Simulation summary

formula  symmetry  system  theory  remark  result
SrBaRb2Sb2  P-4m2, #115  -  DD-r2SCANH  -  theoretical E_gap 2.0 eV
AgCuB2S2Se2  C2, #5  -  DFT (PBEsol)  -  total (electronic + ionic) dielectric constant 11
Cu2ZnSnS4  P-42c  -  DFT (r2SCAN)  -  energy relative to the I-4 phase 0.99 meV per atom
ZnMgBa  P4/nmm, #129  -  HSEsol  doubtful: the average over energy may be far from the value at the Fermi level itself, and can even change the other way  density of states N(E) averaged over approximately E_F ± 0.2 eV 0.589 states/eV per atom
GaKGeS4  I-4, #82  -  hybrid DFT (HSE06)  doubtful  hole effective mass (harmonic mean over directions) 1.188 mₑ
ZrLi2Na2O4  C2/m, #12  -  MACE-MPA-0 (machine-learned potential)  -  V/N 13 Å3/atom
Pd2MgAs  Fm-3m, #225  -  DFT (PBEsol)  -  density of states N(E) averaged over approximately E_F ± 0.2 eV 0.385 states/eV per atom; average band velocity magnitude at E_F 5.739 10⁵ m/s; G_VRH 28.72 GPa; VRH-averaged elastic modulus E 80.20 GPa; c11 146.2 GPa; c12 120.2 GPa
VO2F  Imma, #74  -  DFT (r2SCAN)  -  V/N 12 Å3/atom
ZrW3B4  Pmm2  -  DFT (PBEsol)  -  E_form -0.5 eV/atom
MnScAsO  P4/nmm, #129  -  PBEsol+DMFT  -  theoretical E_gap 0.0 eV
V3C2N  Immm, #71  +1.5% (001) biaxial strain  PBEsol+DMFT  -  long-time d-shell moment in the paramagnet (maximum over sites) 0.211 μ_B; maximum equal-time d-shell moment 1.750 μ_B; quasiparticle mass renormalization 1.292
Zn5MgS4Se2  P3m1, #156  (0001) in-plane biaxial strain of +2%, no out-of-plane cell relaxation  DFT (r2SCAN)  without LO-TO splitting  highest Γ-point phonon frequency 376 1/cm
Sn2SiGeO8  I-4m2, #119  -  r2SCAN-L  -  conduction-band effective mass 0.24 mₑ
Rh9MoCr2  P-3m1, #164  -  HISS  -  theoretical E_gap 0.0 eV
Ga2ZnIr3  P4/mmm, #123  -  DFT (PBEsol)  -  lowest q = 0 optical phonon frequency ν_opt (minus sign if imaginary) 64.40 1/cm
TiScP2  R-3m, #166  pressurized to 5 GPa  r2SCAN+D3(BJ)  -  density of states N(E) averaged over approximately E_F ± 0.2 eV 0.471 states/eV per atom; average band velocity magnitude at E_F 4.750 10⁵ m/s
YIn2AlN4  Pm  -  PET-OMAD-S (machine-learned potential)  -  B_0 137 GPa
IrSi2  Pnnm, #58  -  MACE-MPA-0 (machine-learned potential)  -  V/N 16 Å3/atom
Sr2Ir2CdSi  P4mm  -  DFT (PBEsol)  -  V/N 24 Å3/atom
AlNbTiC  P-3m1, #164  -  DFT (r2SCAN)  -  E_form -0.7 eV/atom
Pd7Ni2  Fmmm, #69  -  r2SCAN+rVV10  -  density of states N(E) averaged over approximately E_F ± 0.4 eV 1.091 states/eV per atom; electron spin polarization in an energy window around E_F -55.20 %; max. atomic spin moment m_s 1.109 μ_B
Cd2MgO3  Cc, #9  -  hybrid DFT (HSE06)  -  theoretical E_gap 2.0 eV
Al3IrMg2  P63/mmc, #194  -  r2SCAN+rVV10  -  theoretical E_gap 0.0 eV
BaBr3  P-1, #2  -  evGW0@PBEsol  -  theoretical E_gap 4.2 eV